formula & method & remark & adsorption energy of the adatom attached to the step from the lower terrace, free-atom reference (negative = bound) [eV] \\
\hline
isolated Bi adatom at a close-packed step edge of Ir(100) & DFT-PBEsol & the same calculation in r2SCAN+rVV10 missed its lab check on metal adatoms & -5.618 \\
isolated Fe adatom at a close-packed step edge of Au(100) & r2SCAN+rVV10 & this method missed its lab check on metal adatoms & -3.893 \\
single Ag adatom at a triangular-microfacet step edge (B step) on the (0001) face of Ru & r2SCAN+rVV10 & this method missed its lab check on metal adatoms; the slab's magnetism may be an artefact & -3.395 \\
one Nb adatom at the A step of Cu(111), the step with a square microfacet & r2SCAN+rVV10 & this method missed its lab check on metal adatoms; the adatom is metastable, as it's lower once it enters or rearranges the surface & -4.548 \\
single Nb adatom at a triangular-microfacet step edge (B step) on the (0001) face of Ti & r2SCAN+rVV10 & this method missed its lab check on metal adatoms; the adatom is metastable, as it's lower once it enters or rearranges the surface & -6.162 \\
single Sn adatom at a triangular-microfacet step edge (B step) on the (111) face of Ag & RPBE & the same calculation in r2SCAN+rVV10 missed its lab check on metal adatoms; the adatom is metastable, as it's lower once it enters or rearranges the surface & -2.976 \\
single Ag adatom at a triangular-microfacet step edge (B step) on the (0001) face of Os & DFT-PBEsol & the same calculation in r2SCAN+rVV10 missed its lab check on metal adatoms & -3.420 \\